{"compound": "low-density a-InGaZnO4 (ρ = 5.53 g/cm³)", "system": "O atom (bonded to 1 In, 1 Ga and 2 Zn at 1.94 to 2.17 Å), non-defective cell, melt-quench realization 3", "method": "HSE06 on r2SCAN geometries", "remark": "such values missed their lab check; a learned potential made the glass; the sign means little, as η is near 1", "¹⁷O quadrupolar coupling constant C_Q [MHz]": -2.43}
{"compound": "amorphous In-Ga-Zn-O (In:Ga:Zn = 2:1:1)", "system": "O atom (bonded to 3 In; 3.12 Å from the defect) at an O vacancy holding one H (charge +1; as H on metal; the missing O was bonded to 4 In; nearest metals In at 2.0 Å, In at 2.3 Å, In at 2.5 Å, In at 2.7 Å and In at 3.6 Å)", "method": "HSE06 on r2SCAN geometries", "remark": "such values missed their lab check; a learned potential made the glass", "¹⁷O quadrupolar coupling constant C_Q [MHz]": 5.06}
{"compound": "amorphous In-Ga-Zn-O (In:Ga:Zn = 1:3:2)", "system": "O atom (bonded to 2 Ga and 1 Zn; 2.69 Å from the defect) at an O vacancy (charge 0; the missing O was bonded to 1 In, 1 Ga and 1 Zn; nearest metals Zn at 1.7 Å, In at 2.0 Å, Ga at 2.6 Å, Zn at 3.2 Å and Ga at 3.6 Å)", "method": "LAK on r2SCAN geometries", "remark": "such values missed their lab check; a learned potential made the glass; the sign means little, as η is near 1", "¹⁷O quadrupolar coupling constant C_Q [MHz]": -5.73}
{"compound": "In2O3 in the amorphous phase", "system": "O atom (bonded to 3 In at 2.07 to 2.17 Å), non-defective cell, melt-quench realization 1", "method": "DFT-r2SCAN", "remark": "such values missed their lab check; a learned potential made the glass", "¹⁷O quadrupolar coupling constant C_Q [MHz]": 5.93, "η_Q": 0.82}
{"compound": "non-crystalline In-Zn oxide of metal composition In:Zn = 5:1", "system": "O atom (bonded to 4 In; 3.93 Å from the defect) at interstitial H (charge -1; as H on metal; nearest metals In at 1.9 Å, In at 2.0 Å, In at 2.7 Å, In at 2.9 Å and In at 3.4 Å)", "method": "DFT-r2SCAN", "remark": "such values missed their lab check; a learned potential made the glass; usually not the lowest form at this charge; includes a lasting rearrangement of the glass", "¹⁷O quadrupolar coupling constant C_Q [MHz]": -3.34, "η_Q": 0.36}
{"compound": "amorphous In-Ga-Zn-O (In:Ga:Zn = 4:2:3)", "system": "O atom (bonded to 4 In; 3.67 Å from the defect) at an O vacancy (charge 0; the missing O was bonded to 2 In and 2 Zn; nearest metals In at 2.1 Å, Zn at 2.1 Å, Zn at 2.6 Å, In at 3.2 Å and In at 3.5 Å)", "method": "DFT-r2SCAN", "remark": "such values missed their lab check; a learned potential made the glass; it may ionize in a larger cell; includes a lasting rearrangement of the glass", "¹⁷O quadrupolar coupling constant C_Q [MHz]": 3.32, "η_Q": 0.19}
{"compound": "non-crystalline In-Zn oxide of metal composition In:Zn = 1:3", "system": "O atom (bonded to 1 In and 3 Zn; 3.44 Å from the defect) at interstitial H (charge -1; as a hydroxyl; nearest metals Zn at 2.2 Å, Zn at 2.3 Å, Zn at 2.4 Å, Zn at 2.6 Å and In at 2.8 Å)", "method": "HSE06 on r2SCAN geometries", "remark": "such values missed their lab check; a learned potential made the glass; it may ionize in a larger cell; metals trap two of the electrons, and in HSE06 such forms are almost never as stable as charge +1", "¹⁷O quadrupolar coupling constant C_Q [MHz]": 2.75}
{"compound": "amorphous In-Ga-Zn-O (In:Ga:Zn = 3:1:2)", "system": "O atom (bonded to 2 In and 1 Zn; 3.02 Å from the defect) at an O vacancy holding one H (charge +1; as H on metal; the missing O was bonded to 1 In, 1 Ga and 2 Zn; nearest metals Zn at 2.0 Å, Zn at 2.0 Å, In at 2.5 Å, Ga at 2.9 Å and Ga at 3.2 Å)", "method": "DFT-r2SCAN", "remark": "such values missed their lab check; a learned potential made the glass", "¹⁷O quadrupolar coupling constant C_Q [MHz]": 4.30, "η_Q": 0.10}
{"compound": "Ga2O3 in the amorphous phase", "system": "O atom (bonded to 4 Ga at 1.85 to 2.06 Å), non-defective cell, melt-quench realization 3", "method": "HSE06 on r2SCAN geometries", "remark": "such values missed their lab check; a learned potential made the glass", "¹⁷O quadrupolar coupling constant C_Q [MHz]": 3.23}
{"compound": "amorphous In-Ga-Zn-O (In:Ga:Zn = 1:2:1)", "system": "O atom (bonded to 1 In, 2 Ga and 1 Zn; 2.88 Å from the defect) at an O vacancy holding one H (charge +1; as H on metal; the missing O was bonded to 1 In, 2 Ga and 1 Zn; nearest metals Ga at 1.8 Å, Ga at 2.1 Å, In at 2.2 Å, Zn at 2.4 Å and Zn at 3.6 Å)", "method": "HSE06 on r2SCAN geometries", "remark": "such values missed their lab check; a learned potential made the glass", "¹⁷O quadrupolar coupling constant C_Q [MHz]": 2.21}
{"compound": "amorphous In-Ga-Zn oxide (In:Ga:Zn = 4:1:1)", "system": "O atom (bonded to 2 In, 1 Ga and 1 Zn at 1.85 to 2.43 Å), defect-free, quenched sample 3", "method": "DFT-r2SCAN", "remark": "such values missed their lab check; a learned potential made the glass", "¹⁷O quadrupolar coupling constant C_Q [MHz]": 3.46, "η_Q": 0.55}
{"compound": "non-crystalline In-Zn oxide of metal composition In:Zn = 1:2", "system": "O atom (bonded to 3 Zn; 1.53 Å from the defect) at interstitial H (charge +1; as a hydroxyl; nearest metals Zn at 2.3 Å, Zn at 2.4 Å, In at 2.4 Å, Zn at 2.4 Å and In at 2.8 Å)", "method": "DFT-r2SCAN", "remark": "such values missed their lab check; a learned potential made the glass", "¹⁷O quadrupolar coupling constant C_Q [MHz]": 3.42, "η_Q": 0.42}
{"compound": "amorphous In-Ga-Zn oxide (In:Ga:Zn = 1:3:6)", "system": "O atom (bonded to 1 Ga and 2 Zn; to 1 In, 1 Ga and 2 Zn without the defect; 2.65 Å from the defect) at interstitial H (charge -1; as a hydroxyl; nearest metals Zn at 2.4 Å, Zn at 2.4 Å, Zn at 2.6 Å, Zn at 2.7 Å and In at 2.7 Å)", "method": "HSE06 on r2SCAN geometries", "remark": "such values missed their lab check; a learned potential made the glass; it may ionize in a larger cell; metals trap two of the electrons, and in HSE06 such forms are almost never as stable as charge +1", "¹⁷O quadrupolar coupling constant C_Q [MHz]": 3.27}
{"compound": "non-crystalline In-Ga oxide of metal composition In:Ga = 3:1", "system": "O atom (bonded to 3 In and 1 Ga at 2.02 to 2.36 Å), non-defective cell, melt-quench realization 1", "method": "LAK on r2SCAN geometries", "remark": "such values missed their lab check; a learned potential made the glass", "¹⁷O quadrupolar coupling constant C_Q [MHz]": -2.46}
{"compound": "amorphous In-Ga-Zn-O (In:Ga:Zn = 1:1:4)", "system": "O atom (bonded to 4 Zn; 2.66 Å from the defect) at an O vacancy holding two H (charge 0; as two H on metals; the missing O was bonded to 2 Ga and 1 Zn; nearest metals Zn at 1.9 Å, Ga at 1.9 Å, Ga at 2.1 Å, Ga at 3.0 Å and Ga at 3.1 Å)", "method": "DFT-r2SCAN", "remark": "such values missed their lab check; a learned potential made the glass; includes a lasting rearrangement of the glass", "¹⁷O quadrupolar coupling constant C_Q [MHz]": 2.80, "η_Q": 0.57}
{"compound": "amorphous In-Ga-Zn-O (In:Ga:Zn = 1:4:1)", "system": "O atom (bonded to 2 Ga and 1 Zn; 3.07 Å from the defect) at an O vacancy holding one H (charge -1; as H on metal; the missing O was bonded to 3 Ga; nearest metals Ga at 1.8 Å, Ga at 2.2 Å, Ga at 2.4 Å, Ga at 2.8 Å and Zn at 3.2 Å)", "method": "LAK on r2SCAN geometries", "remark": "such values missed their lab check; a learned potential made the glass; it may ionize in a larger cell; metals trap two of the electrons, and in HSE06 such forms are almost never as stable as charge +1", "¹⁷O quadrupolar coupling constant C_Q [MHz]": 4.68}